Computed values

With r2SCAN, we obtain for In4BAs2PSb2 (Cm) (-1.6% biaxial strain in the (001) plane) a longest distance from In to its first shell of neighbours of 2.835 Å and a strain normal to the (001) plane of 1.237 %. With r2SCAN, we obtain for InAl2NP2 (Imm2) (at 8 GPa) a longest distance from In to its first shell of neighbours of 2.479 Å and a change in volume of -6.462 %. Calculations on orthorhombic Ba2In2O5 (-1% biaxial strain parallel to (001)) with r2SCAN yield a longest distance from In to its first shell of neighbours of 2.290 Å and a strain normal to the (001) plane of 0.844 %. With r2SCAN, we obtain for In4GaAsSb4 (Imm2) (at 3 GPa) a longest distance from In to its first shell of neighbours of 2.770 Å and a change in volume of -5.424 %. With r2SCAN, we obtain for InTaSe4 (P2/c) (-1% uniaxial strain along [100]) a longest distance from In to its first shell of neighbours of 2.841 Å and a mean transverse strain of 0.289 %. Calculations on Al2 As1 In4 P1 Sb4 (C2) (pressurized to 3 GPa) with HSE06 yield a longest distance from In to its first shell of neighbours of 2.753 Å and a change in volume of -4.870 %. Calculations on Au1 In1 Te2 (P1) (+1.6% biaxial strain parallel to (001)) with r2SCAN yield a longest distance from In to its first shell of neighbours of 2.980 Å and a strain normal to the (001) plane of -1.258 %. Calculations on In1 S3 Sc1 (P21/m) (uniaxial strain ε = +1.5% along [010]) with HSE06+D3 yield a longest distance from In to its first shell of neighbours of 2.576 Å and a mean transverse strain of -0.407 %. With PBEsol, we obtain for Ga2 In1 N3 (Imm2) (+1% biaxial strain parallel to (100)) a longest distance from In to its first shell of neighbours of 2.167 Å and a strain normal to the (100) plane of -0.612 %. With HSE06, we obtain for YInO3 (Pnma) (+1.5% biaxial strain in the (001) plane) a longest distance from In to its first shell of neighbours of 2.246 Å and a strain normal to the (001) plane of -1.344 %. With r²SCAN+D3(BJ), we obtain for BiIn2SbTe6 (Pm) (+1.5% biaxial strain in the (001) plane) a longest distance from In to its first shell of neighbours of 3.178 Å and a strain normal to the (001) plane of -1.705 %. Calculations on Ga1 In5 P4 Sb2 (C222) (uniaxial strain ε = +0.5% along [010]) with HSE06 yield a longest distance from In to its first shell of neighbours of 2.772 Å and a mean transverse strain of -0.171 %.